DFT results

HSE gives CsCaAs (P4/nmm) a calculated E_gap of 2.29 eV. HSE predicts that PbICl (Amm2) has a calculated E_gap of 2.94 eV. DD-RSH-CAM with spin-orbit coupling gives TlInCl2 (P21/m) a calculated E_gap of 2.39 eV. r²SCAN gives NaAgSe (F-43m) a calculated E_gap of 0.54 eV. HSE gives Ba₂TaMoO₆ (P-6m2) a calculated E_gap of 2.06 eV. HSE predicts that potassium tritelluride (Imma) has a calculated E_gap of 0.83 eV. HSE predicts that SrPa₂O₆ (P-3m1) has a calculated E_gap of 4.95 eV. HSE gives Fr₃Bi₂Cl₉ (R3m) a calculated E_gap of 4.13 eV. r²SCAN+rVV10 predicts that TlSnSbSe₃ (P3m1) has a calculated E_gap of 0.08 eV. r²SCAN+D4 predicts that YBiBr6 (C2/m) has a calculated E_gap of 3.29 eV. HSEsol predicts that Cu₆W₄S₁₁ (P3m1) has a calculated E_gap of 2.47 eV. HSE predicts that CsRb2KS4 (P31m) has a calculated E_gap of 2.67 eV. r²SCAN+rVV10 predicts that KMg₄As₃ (P4/mmm) has a calculated E_gap of 1.30 eV. HSE gives Cu₃AlS₄ (I-42m) a calculated E_gap of 0.00 eV. r²SCAN+rVV10 gives cesium lead chloride (Fddd) a calculated E_gap of 4.04 eV. HSE predicts that NaAcSe₂ (P6₃mc) has a calculated E_gap of 3.25 eV.